Task: estimate the Boltzmann equation in r²SCAN+U result for delafossite copper aluminum oxide in R-3m (temperature: 300).
Answer: mean width of the phonons, as a share of their frequency, at 300 K by the Boltzmann equation in r2SCAN+U 1.69 % and share of the lattice thermal conductivity that is tunnelling between modes at 300 K by the Boltzmann equation in r2SCAN+U 0.28 %

Q: What does Boltzmann equation in PET-MAD, on a structure that the potential relaxed and DFT didn't give for RbAgCdTeSe in Pnma (temperature: 300)?
A: The share of the lattice thermal conductivity that is tunnelling between modes at 300 K by the Boltzmann equation in a learned potential is 27.06 %, the share of the heat-carrying phonons' scattering that is by four-phonon collisions at 300 K by the Boltzmann equation in a learned potential is 17.2 %, the free path beyond which half of the heat is carried at 300 K by the Boltzmann equation in a learned potential is 9.6 nm, the lattice thermal conductivity along a at 300 K by the Boltzmann equation in a learned potential is 0.40 W/(m K), the lattice thermal conductivity along b at 300 K by the Boltzmann equation in a learned potential is 0.56 W/(m K) and the lattice thermal conductivity along c at 300 K by the Boltzmann equation in a learned potential is 0.42 W/(m K).